The reaction B2H6(g) → BH3* + BH3* (dissociative adsorption; the two halves go to opposite ends of two neighbouring dimers) at whichever two nearby dimer atoms give the lowest path (bare Si and bare Si) on bare Si(001)-2×1 surface (cell cross-section 2.36 nm² parallel to the surface) was studied in transition-state theory on HSE06-D3(BJ)//r2SCAN+rVV10 (remark: r2SCAN+rVV10 missed its lab check on barriers), where its log₁₀ of the first-order rate constant for crossing the barrier from an intermediate, in s⁻¹, at 800 °C equals 9.8 and its log₁₀ of the first-order rate constant for crossing the barrier from an intermediate, in s⁻¹, at 1000 °C equals 10.4.
The reaction Ge2H6(g) → GeH3* + GeH3* (dissociative adsorption) at two neighbouring rebonded atoms at a step's foot (bare Ge and bare Ge) on 2×1-reconstructed Si(001) with rebonded SB steps, otherwise H-terminated (cell cross-section 4.73 nm² parallel to the surface) was studied in transition-state theory on r2SCAN+rVV10 (remark: this method missed its lab check on barriers), where its log k (base 10, s⁻¹) referenced to the adsorbed state, T = 800 °C equals 9.8 and its log k (base 10, s⁻¹) referenced to the adsorbed state, T = 1000 °C equals 10.2.
Within transition-state theory on rev-vdW-DF2//r2SCAN+rVV10, the reaction O-SiMe2(NMe2)* + H2O2 → O-SiMe(NMe2)(OMe)* + H2O (oxidant's insertion; following O-H* + SiMe2(NMe2)2 → O-SiMe2(NMe2)* + HNMe2; the grafted Si is bonded to one O of the surface) on α-cristobalite SiO2(101) with 4.9 single Si-OH groups per nm² (cell cross-section 1.63 nm² parallel to the surface) (remark: not checked against measurements; a structure isn't fully relaxed) is found to have a log k (base 10, s⁻¹) referenced to the adsorbed state, T = 300 °C of -1.7 and a log k (base 10, s⁻¹) referenced to the adsorbed state, T = 400 °C of 0.5.